Simulation summary

- hexagonal Ba2Mg2Sb2O (space group #194): r2SCAN+rVV10 shifted to the HSE06 gap calculated onset above band gap 0.77 eV, onset of direct absorption at 10 per μm 2.32 eV, direct absorption at 589 nm 0.48 per μm, efficiency of an ideal solar cell 0.5 μm thick by direct absorption 11.9 %
- orthorhombic CaSn2O3 (space group #62): r2SCAN+rVV10 shifted to the HSE06 gap calculated onset above band gap 0.40 eV, onset of direct absorption at 10 per μm 2.98 eV, direct absorption at 589 nm 0.00 per μm, efficiency of an ideal solar cell 0.5 μm thick by direct absorption 12.3 %
- Li3Y2MnS6 (space group P-1): r2SCAN shifted to the HSE06 gap calculated onset above band gap 0.21 eV, onset of direct absorption at 10 per μm 2.59 eV, direct absorption at 589 nm 6.2 per μm, efficiency of an ideal solar cell 0.5 μm thick by direct absorption 25.9 %
- orthorhombic K2UOS3 (space group #71): r2SCAN+rVV10 shifted to the HSE06 gap calculated onset above band gap 0.04 eV, onset of direct absorption at 10 per μm 2.04 eV, efficiency of an ideal solar cell 0.5 μm thick by direct absorption 28.2 %
- Sr4SbAsO (space group I4mm): r2SCAN+rVV10 shifted to the HSE06 gap calculated onset above band gap 0.07 eV, onset of direct absorption at 10 per μm 2.64 eV, direct absorption at 589 nm 4.7 per μm, efficiency of an ideal solar cell 0.5 μm thick by direct absorption 25.2 %
- CrSeS (space group P-3m1): r2SCAN+rVV10 shifted to the HSE06 gap calculated onset above band gap 0.18 eV, onset of direct absorption at 10 per μm 0.82 eV, direct absorption at 589 nm 25 per μm, efficiency of an ideal solar cell 0.5 μm thick by direct absorption 16.5 %
- tetragonal FrRb2Au3 (space group #123): r2SCAN shifted to the HSE06 gap calculated onset above band gap 1.38 eV, onset of direct absorption at 10 per μm 2.25 eV, direct absorption at 589 nm 5.5 per μm, efficiency of an ideal solar cell 0.5 μm thick by direct absorption 4.1 %
- monoclinic SbNSe (space group #14): r2SCAN+rVV10 shifted to the HSE06 gap calculated onset above band gap 0.34 eV, onset of direct absorption at 10 per μm 2.48 eV, direct absorption at 589 nm 0.00 per μm, efficiency of an ideal solar cell 0.5 μm thick by direct absorption 15.5 %
- BiGaCr2S6 (space group P21/m): r2SCAN shifted to the HSE06 gap calculated onset above band gap 0.31 eV, onset of direct absorption at 10 per μm 2.53 eV, direct absorption at 589 nm 0.00 per μm, efficiency of an ideal solar cell 0.5 μm thick by direct absorption 15.8 %
- tetragonal Ra3Ti2S7 (space group #139): r2SCAN+rVV10 shifted to the HSE06 gap calculated onset above band gap 0.17 eV, onset of direct absorption at 10 per μm 1.60 eV, direct absorption at 589 nm 27 per μm, efficiency of an ideal solar cell 0.5 μm thick by direct absorption 17.5 %
- delafossite copper gallium oxide (space group #166): r2SCAN shifted to the HSE06 gap calculated onset above band gap 2.00 eV, onset of direct absorption at 10 per μm 4.50 eV, direct absorption at 589 nm 0.00 per μm, efficiency of an ideal solar cell 0.5 μm thick by direct absorption 0.0 %
- hexagonal Cs6PbS4 (space group #186): r2SCAN+rVV10 shifted to the HSE06 gap calculated onset above band gap 0.01 eV, onset of direct absorption at 10 per μm 3.47 eV, direct absorption at 589 nm 0.00 per μm, efficiency of an ideal solar cell 0.5 μm thick by direct absorption 11.9 %
- rhombohedral CoAl2Cr3S8 (space group #160): r2SCAN shifted to the HSE06 gap calculated onset above band gap 0.05 eV, onset of direct absorption at 10 per μm 1.70 eV, direct absorption at 589 nm 18 per μm, efficiency of an ideal solar cell 0.5 μm thick by direct absorption 31.4 %
- monoclinic BaBiAuTe3 (space group #11): r2SCAN+rVV10 shifted to the HSE06 gap calculated onset above band gap 0.56 eV, onset of direct absorption at 10 per μm 2.07 eV, direct absorption at 589 nm 11 per μm, efficiency of an ideal solar cell 0.5 μm thick by direct absorption 20.3 %
- orthorhombic UNb3O10 (space group #70): r2SCAN+U shifted to the HSE06 gap calculated onset above band gap 1.62 eV, onset of direct absorption at 10 per μm 4.52 eV, direct absorption at 589 nm 0.00 per μm, efficiency of an ideal solar cell 0.5 μm thick by direct absorption 5.9 %
- orthorhombic KNaMnO2 (space group #66): r2SCAN+U shifted to the HSE06 gap calculated onset above band gap 0.12 eV, onset of direct absorption at 10 per μm 5.01 eV, direct absorption at 589 nm 0.00 per μm, efficiency of an ideal solar cell 0.5 μm thick by direct absorption 7.2 %
- orthorhombic Ho2ZrS5 (space group #62): r2SCAN shifted to the HSE06 gap (remark: 4f levels left out) calculated onset above band gap 0.47 eV, onset of direct absorption at 10 per μm 3.02 eV, direct absorption at 589 nm 0.080 per μm, efficiency of an ideal solar cell 0.5 μm thick by direct absorption 10.8 %
- tetragonal RhAsO4 (space group #109): r2SCAN shifted to the HSE06 gap calculated onset above band gap 1.04 eV, onset of direct absorption at 10 per μm 2.88 eV, direct absorption at 589 nm 0.097 per μm, efficiency of an ideal solar cell 0.5 μm thick by direct absorption 7.9 %
- tetragonal ZnPtTeO6 (space group #102): r2SCAN shifted to the HSE06 gap calculated onset above band gap 0.82 eV, onset of direct absorption at 10 per μm 3.71 eV, direct absorption at 589 nm 0.00 per μm, efficiency of an ideal solar cell 0.5 μm thick by direct absorption 4.4 %
- monoclinic SrSn3S4 (space group #6): r2SCAN+rVV10 shifted to the HSE06 gap calculated onset above band gap 0.08 eV, onset of direct absorption at 10 per μm 1.97 eV, direct absorption at 589 nm 15 per μm, efficiency of an ideal solar cell 0.5 μm thick by direct absorption 29.4 %
- tetragonal Ac2NHTe (space group #119): r2SCAN shifted to the HSE06 gap + SOC calculated onset above band gap 0.55 eV, onset of direct absorption at 10 per μm 3.28 eV, direct absorption at 589 nm 1.3 per μm, efficiency of an ideal solar cell 0.5 μm thick by direct absorption 18.5 %
- SrZnAsCl (space group R-3m): r2SCAN+rVV10 shifted to the HSE06 gap calculated onset above band gap 0.77 eV, onset of direct absorption at 10 per μm 2.55 eV, direct absorption at 589 nm 0.47 per μm, efficiency of an ideal solar cell 0.5 μm thick by direct absorption 12.8 %
- orthorhombic RbSr2OsO5 (space group #71): r2SCAN shifted to the HSE06 gap calculated onset above band gap 0.08 eV, onset of direct absorption at 10 per μm 2.79 eV, direct absorption at 589 nm 0.00 per μm, efficiency of an ideal solar cell 0.5 μm thick by direct absorption 8.0 %
- triclinic C16H22CdN4O8 (space group #2): r2SCAN+rVV10 shifted to the HSE06 gap calculated onset above band gap 0.14 eV, onset of direct absorption at 10 per μm 3.42 eV, direct absorption at 589 nm 0.00 per μm, efficiency of an ideal solar cell 0.5 μm thick by direct absorption 2.1 %
- tetragonal Na2AsH (space group #107): r2SCAN shifted to the HSE06 gap calculated onset above band gap 0.02 eV, onset of direct absorption at 10 per μm 2.80 eV, direct absorption at 589 nm 4.3 per μm, efficiency of an ideal solar cell 0.5 μm thick by direct absorption 27.3 %
- Rb2La2TiS6 (space group C2/m): r2SCAN+rVV10 shifted to the HSE06 gap calculated onset above band gap 0.17 eV, onset of direct absorption at 10 per μm 2.82 eV, direct absorption at 589 nm 0.00 per μm, efficiency of an ideal solar cell 0.5 μm thick by direct absorption 8.3 %
- tetragonal Li2TlAlTe4 (space group #82): r2SCAN+rVV10 shifted to the HSE06 gap calculated onset above band gap 0.32 eV, onset of direct absorption at 10 per μm 2.19 eV, direct absorption at 589 nm 4.7 per μm, efficiency of an ideal solar cell 0.5 μm thick by direct absorption 18.5 %
- Na2Mg2BiAs (space group P4mm): r2SCAN shifted to the HSE06 gap + SOC calculated onset above band gap 0.50 eV, onset of direct absorption at 10 per μm 2.17 eV, direct absorption at 589 nm 8.7 per μm, efficiency of an ideal solar cell 0.5 μm thick by direct absorption 11.3 %
- monoclinic KCdNiCl6 (space group #5): r2SCAN+U+rVV10 shifted to the HSE06 gap calculated onset above band gap 0.00 eV, onset of direct absorption at 10 per μm 1.68 eV, direct absorption at 589 nm 11 per μm, efficiency of an ideal solar cell 0.5 μm thick by direct absorption 31.3 %
- tetragonal Ce4NpO10 (space group #139): r2SCAN shifted to the HSE06 gap calculated onset above band gap 0.08 eV, onset of direct absorption at 10 per μm 2.48 eV, direct absorption at 589 nm 2.1 per μm, efficiency of an ideal solar cell 0.5 μm thick by direct absorption 19.8 %
- rhombohedral RbReF6 (space group #166): r2SCAN shifted to the HSE06 gap calculated onset above band gap 0.14 eV, onset of direct absorption at 10 per μm 6.28 eV, direct absorption at 589 nm 2.7 per μm, efficiency of an ideal solar cell 0.5 μm thick by direct absorption 6.1 %
- Y3BiO6 (space group Cmc21): r2SCAN shifted to the HSE06 gap + SOC calculated onset above band gap 0.05 eV, onset of direct absorption at 10 per μm 3.19 eV, direct absorption at 589 nm 0.00 per μm, efficiency of an ideal solar cell 0.5 μm thick by direct absorption 13.4 %